crystal & symmetry & functional & remark & net magnetization [μB/atom] \\
\hline
tetragonal NaSr$_2$Ru$_2$Si$_2$ (sodium strontium ruthenium silicide) & I4/mmm, No. 139 & DFT-r2SCAN & - & 0.00 \\
Pb2Hf5N4 & P-3m1 & r²SCAN+rVV10 & - & 0.00 \\
triclinic Ba$_7$Bi$_2$Te$_4$ (barium bismuth telluride) & P1, No. 1 & r²SCAN+rVV10 & - & 0.00 \\
SrCaU2O8 & C2/m & DFT-r2SCAN & - & 0.00 \\
calcite-type InBO$_3$ & R-3c, No. 167 & r²SCAN+rVV10 & - & 0.00 \\
tetragonal Mn-Ni-Au compound Mn$_3$Ni$_{12}$Au & P4/mmm, No. 123 & DFT-r2SCAN & - & 1.18 \\
tetragonal Ba$_2$HfTaO$_6$ (barium hafnium tantalum oxide) & P4/mmm, No. 123 & DFT-r2SCAN & - & 0.00 \\
LiCaLuMg3N4 & Pm & DFT-r2SCAN & - & 0.00 \\
orthorhombic La-Pt compound La$_2$Pt & Pnma, No. 62 & DFT-r2SCAN & - & 0.09 \\
orthorhombic PrCrO$_3$ (praseodymium chromium oxide) & Pnma, No. 62 & r²SCAN+U & 4f moments left out & 0.00 \\
monoclinic LiCd$_2$GaO$_4$ (lithium cadmium gallium oxide) & Pc, No. 7 & DFT-r2SCAN & - & 0.00 \\
tetragonal AlLiGeO$_4$ & P4$_1$22, No. 91 & r²SCANh & - & 0.00 \\
Co(SCN)2 & C2/m & r²SCAN+rVV10 & the magnetic order is undecided & 0.00 \\
orthorhombic AgNb$_2$Se$_4$ (silver niobium selenide) & Cmcm, No. 63 & DFT-r2SCAN & the magnetic order is undecided & 0.00 \\
RbTaSb2 & C2/c & DFT-r2SCAN & - & 0.00 \\
cubic Pd-Pb-Bi compound PdPbBi & P2$_1$3, No. 198 & DFT-r2SCAN & - & 0.00 \\
monoclinic WSn$_3$TeSe$_4$ & Pc, No. 7 & HSE06+D3 & - & 0.00 \\
orthorhombic TaW$_5$Si$_2$ (tantalum tungsten silicide) & Pmma, No. 51 & DFT-r2SCAN & - & 0.00 \\
γ-SnCsBr$_3$ & - & HSE06+D3 & - & 0.00 \\
orthorhombic BaAgScSe$_3$ (barium silver scandium selenide) & Cmcm, No. 63 & DFT-r2SCAN & - & 0.00 \\
hexagonal Sr-Ca-Rh-Pd compound Sr$_3$Ca$_3$RhPd$_2$ & P-62m, No. 189 & BEEF-vdW & - & 0.00 \\
monoclinic EuB$_2$O$_4$ & P2$_1$/c, No. 14 & DFT-r2SCAN & - & 1.00 \\
Li15Au17 & Fm-3m & DFT-r2SCAN & - & 0.00 \\
layered perovskite Ti$_3$La$_2$K$_2$O$_{10}$ & - & DFT-r2SCAN & - & 0.00 \\